1. MoPt4Ni3 [C2/m, monoclinic], neutral platinum-on-nickel antisite (Pt_Ni) (next to 4 Ni and 8 Pt), 32-atom cell: vdW-DF2 D(E) averaged from about 0.4 eV below to about 0.4 eV above EF 1.342 states/eV per atom, cell spin magnetic moment 0.063 Bohr magnetons, highest spin magnetic moment among all atomic sites 0.012 Bohr magnetons
2. Pd12Sn3Bi [P4/mmm, tetragonal], neutral palladium-on-tin antisite (Pd_Sn) (site 2 of 2), 32-atom cell: DFT (r2SCAN) D(E) averaged from about 0.4 eV below to about 0.4 eV above EF 0.556 states/eV per atom
3. Sr3ZrAl2O9 [P-3m1, trigonal]: hybrid DFT (HSE06) D(E) averaged from about 0.4 eV below to about 0.4 eV above EF 0.397 states/eV per atom
4. Fe3Co5Pd2 [P3m1, trigonal]: DFT (PBEsol) D(E) averaged from about 0.4 eV below to about 0.4 eV above EF 1.261 states/eV per atom, spin polarisation near the Fermi level -44.74 %, highest spin magnetic moment among all atomic sites 2.665 Bohr magnetons
5. CuAl7 [P1, triclinic], neutral copper vacancy (V_Cu), 32-atom cell: DFT (PBEsol) D(E) averaged from about 0.4 eV below to about 0.4 eV above EF 0.370 states/eV per atom
6. In5NAs3Sb [Cm, monoclinic]: DFT (r2SCAN) D(E) averaged from about 0.4 eV below to about 0.4 eV above EF 0.068 states/eV per atom
7. Ba2SrCa [F-43m, cubic]: optB88-vdW D(E) averaged from about 0.4 eV below to about 0.4 eV above EF 1.477 states/eV per atom
8. SrLa2Bi9 [P4/mmm, tetragonal], magnesium-on-bismuth substitution (Mg_Bi) (site 2 of 4), 1 in 18: DFT (PBEsol) D(E) averaged from about 0.4 eV below to about 0.4 eV above EF 0.514 states/eV per atom
9. WReS4, two-dimensional structure: DFT (r2SCAN) D(E) averaged from about 0.4 eV below to about 0.4 eV above EF 0.438 states/eV per atom
10. Heusler LiNi2Ge [Fm-3m, cubic], zinc-on-nickel substitution (Zn_Ni), 1 in 16: r2SCAN+rVV10 D(E) averaged from about 0.4 eV below to about 0.4 eV above EF 0.537 states/eV per atom
11. BaBiO3 [P-1, triclinic], antimony-on-bismuth substitution (Sb_Bi) (site 2 of 2), 1 in 6: DFT (PBEsol) D(E) averaged from about 0.4 eV below to about 0.4 eV above EF 0.041 states/eV per atom
12. RuRh7 [Fm-3m, cubic], neutral oxygen interstitial (O_i), 32-atom cell: hybrid DFT (HSE06) D(E) averaged from about 0.4 eV below to about 0.4 eV above EF 0.891 states/eV per atom
13. CoGa4Al [I4/mcm, tetragonal], neutral gallium-on-aluminum antisite (Ga_Al), 24-atom cell: DFT (r2SCAN) D(E) averaged from about 0.4 eV below to about 0.4 eV above EF 0.359 states/eV per atom
14. IrPt2Ni3Al6 [P4mm, tetragonal], neutral iridium-on-nickel antisite (Ir_Ni) (next to 8 Al), 48-atom cell: DFT (PBEsol) D(E) averaged from about 0.4 eV below to about 0.4 eV above EF 0.379 states/eV per atom
15. Ni3Fe3Cu2 [Cmmm, orthorhombic]: AM05 D(E) averaged from about 0.4 eV below to about 0.4 eV above EF 0.894 states/eV per atom, spin polarisation near the Fermi level -55.41 %, highest spin magnetic moment among all atomic sites 2.730 Bohr magnetons
16. D022 NbPd3, tungsten-on-niobium substitution (W_Nb), 1 in 9: hybrid DFT (HSE06) D(E) averaged from about 0.4 eV below to about 0.4 eV above EF 0.368 states/eV per atom
17. 6R-TaSe2, arsenic-on-selenium substitution (As_Se) (site 1 of 4), 1 in 16: rVV10 (remark: doubtful: the cells may differ in a second way, such as a distortion that only some of them made, so their differences needn't come from the stated change) D(E) averaged from about 0.4 eV below to about 0.4 eV above EF 0.576 states/eV per atom
18. WMoRu5Co [Amm2], Pd substituting for Co, 1 in 4: DFT (r2SCAN) D(E) averaged from about 0.4 eV below to about 0.4 eV above EF 0.807 states/eV per atom
19. Co2AuSi4 [R-3m], Li substituting for Au, 1 in 4: r2SCAN+SOC D(E) averaged from about 0.4 eV below to about 0.4 eV above EF 0.372 states/eV per atom
20. Ti2InN MAX phase, gadolinium-on-indium substitution (Gd_In), 1 in 8: LDA+U D(E) averaged from about 0.4 eV below to about 0.4 eV above EF 0.635 states/eV per atom, spin polarisation near the Fermi level 1.41 %, cell spin magnetic moment 8.102 Bohr magnetons, highest spin magnetic moment among all atomic sites 7.045 Bohr magnetons
21. Ni2AuIn2 [P3m1, trigonal], copper-on-nickel substitution (Cu_Ni) (next to 6 Au, 2 In and 3 Ni), 1 in 12: DFT (LDA) D(E) averaged from about 0.4 eV below to about 0.4 eV above EF 0.548 states/eV per atom
22. Mn2Ni2Co [Cm, monoclinic]: DFT (PBEsol) D(E) averaged from about 0.4 eV below to about 0.4 eV above EF 1.426 states/eV per atom, spin polarisation near the Fermi level -22.56 %, highest spin magnetic moment among all atomic sites 1.346 Bohr magnetons
23. Sc4RhZnGa2 [R-3m]: HISS D(E) averaged from about 0.4 eV below to about 0.4 eV above EF 0.355 states/eV per atom
24. Mg6Ga5N [R-3c, rhombohedral], neutral gallium-on-magnesium antisite (Ga_Mg), 24-atom cell: DFT (r2SCAN) D(E) averaged from about 0.4 eV below to about 0.4 eV above EF 0.270 states/eV per atom